First-principles data

Calculations on a Zn atom (bonded to 5 O; to 6 O without the defect; 3.58 Å from the defect) at an O vacancy (charge +2; the missing O was bonded to 3 In and 1 Zn; nearest metals In at 1.8 Å, Zn at 2.2 Å, In at 2.4 Å, In at 2.6 Å and Zn at 3.3 Å) in amorphous InGaZnO4 (cooled at 270 K/ps) with HSE06 on r2SCAN geometries (remark: such values missed their lab check; a learned potential made the glass; includes a lasting rearrangement of the glass) yield a nuclear quadrupole coupling constant C_Q of ⁶⁷Zn of -17.3 MHz.

With HSE06 on r2SCAN geometries, we obtain for a Zn atom (bonded to 4 O; 3.68 Å from the defect) at an O vacancy holding one H (charge +1; as H on metal; the missing O was bonded to 1 Ga and 2 Zn; nearest metals Zn at 1.9 Å, Ga at 1.9 Å, Zn at 2.3 Å, Zn at 3.5 Å and In at 3.6 Å) in amorphous indium gallium zinc oxide with an atomic ratio of In:Ga:Zn = 1:1:4 (remark: such values missed their lab check; a learned potential made the glass) a nuclear quadrupole coupling constant C_Q of ⁶⁷Zn of -11.1 MHz.

With HSE06 on r2SCAN geometries, we obtain for a Zn atom (neighbours O at 1.92, 1.97, 2.10 and 2.35 Å; H at 1.64 Å; nearest metal Zn at 2.78 Å; 1.64 Å from the defect) at an O vacancy holding two H (charge 0; as two H on metals; the missing O was bonded to 1 In and 3 Zn; nearest metals Zn at 1.9 Å, Zn at 1.9 Å, In at 2.1 Å, Zn at 2.2 Å and In at 3.6 Å) in amorphous indium gallium zinc oxide with an atomic ratio of In:Ga:Zn = 5:1:6 (remark: such values missed their lab check; a learned potential made the glass) a nuclear quadrupole coupling constant C_Q of ⁶⁷Zn of -19.5 MHz and an electric field gradient asymmetry parameter of 0.62.

With r2SCAN with semicore states, we obtain for a Zn atom (bonded to 4 O at 1.91 to 2.14 Å) in amorphous In-Ga-Zn oxide (In:Ga:Zn = 1:1:2) (defect-free, quenched sample 2) (remark: such values missed their lab check; a learned potential made the glass) a nuclear quadrupole coupling constant C_Q of ⁶⁷Zn of -19.9 MHz.

Calculations on a Zn atom (bonded to 4 O at 1.92 to 2.13 Å) (the lower in coupling of 2 such) in amorphous indium zinc oxide with an atomic In:Zn ratio of 1:5 (quenched sample no. 2, free of defects) with r²SCAN (remark: such values missed their lab check; a learned potential made the glass) yield a nuclear quadrupole coupling constant C_Q of ⁶⁷Zn of -18.8 MHz and an electric field gradient asymmetry parameter of 0.84.

With r²SCAN, we obtain for a Zn atom (neighbours O at 1.83, 1.85 and 1.91 Å; nearest metal Zn at 3.07 Å; 2.56 Å from the defect) at an O vacancy (charge +2; the missing O was bonded to 1 Ga and 3 Zn; nearest metals Zn at 2.2 Å, Ga at 2.5 Å, Zn at 2.6 Å, Zn at 2.7 Å and Zn at 3.4 Å) in amorphous indium gallium zinc oxide with an atomic ratio of In:Ga:Zn = 1:3:6 (remark: such values missed their lab check; a learned potential made the glass) a nuclear quadrupole coupling constant C_Q of ⁶⁷Zn of 57.6 MHz and an electric field gradient asymmetry parameter of 0.36.

Calculations on a Zn atom (bonded to 4 O; 3.80 Å from the defect) at an O vacancy (charge 0; the missing O was bonded to 1 Ga and 2 Zn; nearest metals Zn at 1.3 Å, Ga at 1.8 Å, Zn at 2.8 Å, Ga at 3.0 Å and Zn at 3.1 Å) in amorphous Ga-Zn oxide (Ga:Zn = 2:1) with LAK on r2SCAN geometries (remark: such values missed their lab check; a learned potential made the glass; includes a lasting rearrangement of the glass) yield a nuclear quadrupole coupling constant C_Q of ⁶⁷Zn of 17.0 MHz.

With HSE06 on r2SCAN geometries, we obtain for a Zn atom (bonded to 4 O; 3.89 Å from the defect) at an O vacancy (charge +2; the missing O was bonded to 3 In and 1 Zn; nearest metals In at 2.1 Å, In at 2.4 Å, Zn at 2.5 Å, In at 2.8 Å and Zn at 3.1 Å) in amorphous In-Ga-Zn oxide (In:Ga:Zn = 2:1:1) (remark: such values missed their lab check; a learned potential made the glass; includes a lasting rearrangement of the glass; the sign means little, as η is near 1) a nuclear quadrupole coupling constant C_Q of ⁶⁷Zn of -43.7 MHz.

With r²SCAN, we obtain for a Zn atom (bonded to 4 O; 3.51 Å from the defect) at an O vacancy (charge 0; the missing O was bonded to 2 In and 2 Zn; nearest metals Zn at 1.6 Å, Zn at 1.7 Å, In at 1.9 Å, In at 2.6 Å and Ga at 3.4 Å) in amorphous indium gallium zinc oxide with an atomic ratio of In:Ga:Zn = 2:1:2 (remark: such values missed their lab check; a learned potential made the glass) a nuclear quadrupole coupling constant C_Q of ⁶⁷Zn of 17.3 MHz and an electric field gradient asymmetry parameter of 0.75.

With r²SCAN, we obtain for a Zn atom (bonded to 5 O; to 4 O without the defect; 3.97 Å from the defect) at an O vacancy holding one H (charge -1; as H on metal; the missing O was bonded to 3 Ga; nearest metals Ga at 1.4 Å, Zn at 2.0 Å, Ga at 2.3 Å, Zn at 3.0 Å and Ga at 3.2 Å) in amorphous indium gallium zinc oxide with an atomic ratio of In:Ga:Zn = 1:2:1 (remark: such values missed their lab check; a learned potential made the glass; metals trap two of the electrons, and in HSE06 such forms are almost never as stable as charge +1; the sign means little, as η is near 1) a nuclear quadrupole coupling constant C_Q of ⁶⁷Zn of -32.2 MHz and an electric field gradient asymmetry parameter of 1.

With HSE06 on r2SCAN geometries, we obtain for a Zn atom (bonded to 4 O; 2.62 Å from the defect) at an O vacancy holding one H (charge -1; as H on metal; the missing O was bonded to 2 Ga and 2 Zn; nearest metals Ga at 1.8 Å, Zn at 2.6 Å, Zn at 2.8 Å, Zn at 3.3 Å and Zn at 3.4 Å) in amorphous gallium zinc oxide with an atomic Ga:Zn ratio of 1:2 (remark: such values missed their lab check; a learned potential made the glass; metals trap two of the electrons, and in HSE06 such forms are almost never as stable as charge +1; includes a lasting rearrangement of the glass; the sign means little, as η is near 1) a nuclear quadrupole coupling constant C_Q of ⁶⁷Zn of -24.7 MHz.